Q: What does MACE-MPA-0 (machine-learned potential) give for BaSrZr2O6 [Cmcm] (-0.8% biaxial strain in the (001) plane)?
A: The mean atomic volume is 15 Å^3/atom.

Q: What does LDA give for InBN₂ [Cm]?
A: The mean atomic volume is 11 Å^3/atom.

Task: estimate the PBE result for Al₂Ru [Fm-3m].
Answer: mean atomic volume 17 Å^3/atom

Task: estimate the SevenNet-0 (machine-learned potential) result for Ba₂TiMnO₆ [Fm-3m] (remark: not the ground state).
Answer: mean atomic volume 13 Å^3/atom

Task: estimate the PBE result for SiC₃ [P-4m2].
Answer: mean atomic volume 8 Å^3/atom

Task: estimate the r2SCAN result for WMo₂Si₆ [C222] (-4.5% uniaxial strain along [010]).
Answer: mean atomic volume 13 Å^3/atom

Task: estimate the LDA result for Sb₂POF [P4/nmm].
Answer: mean atomic volume 17 Å^3/atom

Q: What does optB88-vdW give for Cd₆S₅Se [P3m1] (-0.8% biaxial strain in the (10-10) plane)?
A: The mean atomic volume is 27 Å^3/atom.